{"formula": "Ta2Pt2AlIn", "sg": "P-4m2", "xc": "r²SCAN+SOC", "mixing energy relative to TaPtAl and TaPtIn in the F-43m structure [meV/atom]": 4.280}